First-principles data

Calculations on the Cu self-interstitial in Al3Cu2 in P-3m1 (in an open site, not as a dumbbell, lowest such form found) with r2SCAN + dilute-defect thermodynamics (remark: not checked against measurements) yield an apparent defect formation energy at 300 °C, stoichiometric composition of 0.41 eV, an effective formation energy at 300 °C with 0.2 at.% excess Al of 0.56 eV and an effective formation energy at 300 °C with 0.2 at.% excess Cu of 0.32 eV. Calculations on adsorbed HCl on Mo(110) with preadsorbed O at 10.7 atoms/nm² (1.12 nm² cell) with optB88-vdW//rev-vdW-DF2 (remark: the same calculation in rev-vdW-DF2 missed its lab check on clean surfaces; an adsorbed state may be short-lived; the layer has a lower arrangement that the search missed) yield an adsorption energy, with more negative values meaning stronger binding of -0.53 eV. With scalar-relativistic r2SCAN, we obtain for an isolated pair of neutral Si and La atoms (lowest electronic state found, relative to the separate atoms) (remark: not checked against measurements; r2SCAN's free La atom has a configuration that isn't the lowest in CCSD(T)) an interaction potential at an internuclear distance of 1.6 Å of 11.51 eV, an interaction potential at an internuclear distance of 1.8 Å of 3.001 eV, an interaction potential at an internuclear distance of 2 Å of -0.950 eV and an interaction potential at an internuclear distance of 2.2 Å of -2.603 eV. Calculations on Ta(HN(CH3)2)(NH) adsorbed on N-terminated ε-TaN(10-11) with rev-vdW-DF2 (remark: this method missed its lab check) yield a formation energy referenced to solid Ta and gas-phase CH4, NH3 and H2 of -0.37 eV. Calculations on interstitial P in wurtzite AlN in P63mc (charge -1) with PBEsol (partly with r2SCAN force constants) + T-matrix (remark: not checked against measurements; the defect's scattering is probably a little low; a weak resonance can come from the cell's size) yield a phonon frequency at the scattering resonance of 2.6 THz. Calculations on the N-O pair (N_Si–O_i) in diamond cubic Si (charge -1, C1 symmetry, local vibrational mode: the highest of 4, an asymmetric Si-O-Si stretch) with DFT (r2SCAN) yield a harmonic vibrational wavenumber of 1080 cm⁻¹, a vibrational wavenumber in the harmonic approximation using a cell with 64 sites and a single k point of 1085 cm⁻¹ and a harmonic vibrational frequency with ¹⁸O substituted for ¹⁶O at the defect O atom of 1031 cm⁻¹. With a collision-limit estimate on r2SCAN-D4//PBE0-D3(BJ), we obtain for the gas-phase reaction GeCl3(acac) → GeCl2(acac) + Cl (acac: acetylacetonato) (remark: not checked against measurements) an upper limit of log10 k∞ (k∞ in s⁻¹) at 200 °C of -18.9, an upper limit of log10 k∞ (k∞ in s⁻¹) at 300 °C of -12.7 and an upper limit of log10 k∞ (k∞ in s⁻¹) at 400 °C of -8.3. With rev-vdW-DF2, we obtain for adsorbed CHCHC on Al-terminated Al3Ta(110) (remark: this method missed its lab check) a formation energy referenced to gas-phase CH4 and H2 of 3.75 eV. Calculations on t-phase ZrO2 (P42/nmc) with 18.8% Gd (cation-site basis) and 4.69% compensating O vacancies (O-site basis) (stress-free, one quasi-random Zr26Gd6O61 cell) with DFT (PBEsol) (remark: the same calculation in r2SCAN+rVV10 missed its lab check; the tetragonal cell is distorted, and is tetragonal only on average; nearer to cubic than to tetragonal) yield an εr^S (static, mean) of 36.9, a lowest principal static dielectric constant at constant strain of 34.4, an intermediate principal static dielectric constant at constant strain of 37.0 and a largest principal static dielectric constant at fixed strain of 39.4. With a collision-limit estimate on ωB97M(2)//PBE0-D3(BJ) with Lindemann falloff, we obtain for the gas-phase reaction Si(CH3)3(N(C(CH3)(NCH3))(CH3)) → Si(CH3)3(N(C(CH3)(N))(CH3)) + CH3 (remark: not checked against measurements) a log₁₀ kub (s⁻¹), upper bound at T = 300 °C and p(N2) = 100 Pa of -10.9. With r2SCAN+rVV10, we obtain for SiCl2 adsorbed on α-cristobalite SiO2(101) with 2.4 –OSi(CH3)3 and 2.4 –OH per nm² (coverage 0.61 per nm², reacted: SiCH3Cl2 (with CH3 from the surface, on Si)) (remark: not checked against measurements; one of several forms of this termination; other products may be lower) a reactive adsorption energy from the gas (negative if exothermic) of -2.04 eV. Calculations on the O-site Cl dopant in amorphous InGaZnO (In/Ga/Zn = 1/1/2) (at an O site originally bonded to Ga at 1.88 Å, Zn at 2.02 Å, Zn at 2.07 Å, Zn at 2.08 Å, Fermi level at the conduction band minimum, against ½Cl2 and ½O2) with DD-PBE0 (remark: a learned potential made the glass; not checked against measurements; one site in one model; may include the glass's own relaxation) yield an E_form, charge state +1 of 2.31 eV and an E_form, charge state -1 of 3.86 eV. With DFT (r2SCAN), we obtain for a Si dangling bond (backed by two O and one Ge) near the interface of SiO2 on Ge(001) (1.1 Å into the amorphous SiO2 from interface 2, total charge 0, reaction: Si• + H2O → Si-OH + H) (remark: one path at one site in one model; the released atom ends up bonded, not free; more than one step, with one saddle converged; not checked against measurements) a barrier height for the reverse reaction of 0.89 eV. With HSE06 (partly with r2SCAN force constants) + T-matrix and Boltzmann transport, we obtain for Co replacing Si in 4H-SiC (4H polytype, hexagonal (h) Si site, charge +1, no free-carrier scattering, 1e20 defects/cm³) (remark: the same calculation in r2SCAN missed its lab check on dopants that give free carriers; the defect's scattering is probably a little low; from a small supercell, whose images affect the defect strongly) an average phonon-defect scattering rate at 2 THz due to force-constant changes only of 0.047 ns⁻¹, an average phonon-defect scattering rate at 3 THz due to force-constant changes only of 0.23 ns⁻¹, an average phonon-defect scattering rate at 4 THz due to force-constant changes only of 0.71 ns⁻¹, an average phonon-defect scattering rate at 6 THz due to force-constant changes only of 3.5 ns⁻¹, an average phonon-defect scattering rate at 8 THz due to force-constant changes only of 21 ns⁻¹ and an average phonon-defect scattering rate at 12 THz due to force-constant changes only of 46 ns⁻¹. With r2SCAN on HSE06 geometries, we obtain for Fe on In's site in bixbyite In2O3 in Ia-3 (charge +1, spin 2, on the In site with 6 O at a mean 2.19 Å, about C2 symmetry, nucleus: In with 6 O at 2.12 to 2.29 Å, 3.33 Å from the atom with the most spin, mean of 2 alike) an atomic spin population (Voronoi partitioning) of 0.005 electrons. Calculations on the gas-phase dissociation HfCpF2 → HfCpF + F with PBE0-D3(BJ)//ωB97X-D3(BJ) (remark: not checked against measurements) yield a D_0 of 6.68 eV.